Computed values

elementary step HCO* → CH* + O* on β-Mo$_2$N(001) (Mo/N termination) by r²SCAN+rVV10//rev-vdW-DF2 (remark: not checked against measurements) -> reaction energy with each species adsorbed separately -0.98 eV
breakdown of Co(CH$_2$CCH$_2$)(CO)$_3$ already adsorbed on cobalt (0001) into Co(CO)$_3$* and CH$_2$CCH$_2$* by r²SCAN+rVV10//rev-vdW-DF2 (remark: this method puts whole depositions too far uphill; its magnetic state may differ from rev-vdW-DF2's; a ligand is bound by another atom than usual; the program warned about an electronic state) -> reaction energy with each species adsorbed separately 0.11 eV
reaction SiCl2OCH(CH2N(CH3)2)(CH3)* → dmap* + SiCl2* on Ni/Si-terminated NiSi(010) (axes b < a < c), dmap: 1-dimethylamino-2-propoxide by r²SCAN+rVV10//rev-vdW-DF2 (remark: not checked against measurements; the surface itself rearranges) -> reaction energy with each species adsorbed separately -0.43 eV
the reaction CH3C(CH2)CH3* → CH3C(CH2)CH2* + H* on Al/Ni-terminated NiAl(110) by r²SCAN+rVV10//rev-vdW-DF2 (remark: not checked against measurements) -> reaction energy with each species adsorbed separately 0.18 eV
the reaction SiOCH(CH2N(CH3)2)(CH3)* → dmap* + Si* on Ni(111), dmap: 1-dimethylamino-2-propoxide by optB88-vdW//rev-vdW-DF2 (remark: not checked against measurements) -> reaction energy with each species adsorbed separately 0.43 eV
decomposition step of surface-bound cyclic CCH$_2$CH$_2$CHCHCH$_2$CH$_2$CH to cyclic CCCH$_2$CH$_2$CHCHCH$_2$CH$_2$ plus adsorbed H on Ru(0001) by rev-vdW-DF2 (remark: not checked against measurements) -> reaction energy with each species adsorbed separately -0.56 eV
the reaction CH2CHO* → CHCHO* + H* on W(110) by optB88-vdW//rev-vdW-DF2 (remark: not checked against measurements) -> reaction energy with each species adsorbed separately -0.47 eV
SiHF$_2$* → SiF$_2$* + H* on Mo(110) by r²SCAN+rVV10//rev-vdW-DF2 (remark: not checked against measurements) -> reaction energy with each species adsorbed separately -0.12 eV
AlClF(ads) → AlF(ads) + Cl(ads) on Al-terminated γ-TiAl(110) by optB88-vdW//rev-vdW-DF2 (remark: this method puts whole depositions too far uphill) -> reaction energy with each species adsorbed separately 0.41 eV
bond scission in CHOH* yielding COH* + H* on hexagonal MoSi$_2$(10$\bar{1}$1) terminated by Si atoms by optB88-vdW//rev-vdW-DF2 (remark: not checked against measurements) -> reaction energy with each species adsorbed separately 0.09 eV
SiI$_2$N(CH$_3$)$_2$(a) → SiIN(CH$_3$)$_2$(a) + I(a) on the Si-terminated (10$\bar{1}$2) face of TaSi$_2$ by RPBE//rev-vdW-DF2 (remark: not checked against measurements; the surface itself rearranges) -> reaction energy with each species adsorbed separately -0.37 eV
Si0.5Ge0.5(100)-(2×1), with one F on each dimer atom, etch step (*Ge)(*Si)SiF2 + H(g) → (*Si)SiHF2 + *Ge• (H• breaking the Si-Ge back bond, from the Si side; once the site has reacted with 1 F2), at a site where one Si atom starts bonded to F at 1.59, F at 1.59, Si at 2.34, Ge at 2.38 Å, 1.22 nm² cell by HSE06-D3(BJ)//r²SCAN+rVV10 with a ωB97M-V cluster correction (remark: not checked against measurements; its electronic state is in doubt; one random arrangement of the alloy) -> reaction energy from the separated reactants to the product -1.44 eV
Si(100)-(2×1):Cl with one Cl on each dimer atom, etch step (*Si)SiCl3 + Cl2(g) → *SiCl + SiCl4(g) (Cl2 breaking the last Si-Si back bond; once the site has reacted with 2 Cl2; Ge in place of one of the site's Si neighbours), 1.18 nm² surface cell by rev-vdW-DF2//r²SCAN+rVV10 (remark: not checked against measurements; includes the strain of a crowded layer) -> reaction energy from the separated reactants to the separated products -4.15 eV
vitreous AlN, reaction Al-N + HF → Al-F + H-N of one molecule with one Al-N bond, typical-bond average, N = 3 by rev-vdW-DF2 on r²SCAN+rVV10 geometries (remark: the same calculation in r2SCAN+rVV10 missed its lab check on reaction energies; a learned potential made the glass; the search is unsure in glasses with a metal; many such bonds gave no path; at some sites the attacked bond doesn't fully break) -> energy of reaction from the separated gas molecule and glass, negative when energetically favored 0.16 eV
cyclo[CCHCHCHCH]* → cyclo[CCCHCHCH]* + H* on the Al-terminated (110) surface of Al$_3$Ta by r²SCAN+rVV10//rev-vdW-DF2 (remark: not checked against measurements) -> reaction energy with each species adsorbed separately 0.51 eV
decomposition of adsorbed Al(N(CH$_3$)$_2$)3Cl to adsorbed Al(N(CH$_3$)$_2$)2Cl and adsorbed N(CH$_3$)$_2$ on RhAl(110) terminated by both Al and Rh by rev-vdW-DF2 (remark: this method puts whole depositions too far uphill) -> reaction energy with each species adsorbed separately -0.44 eV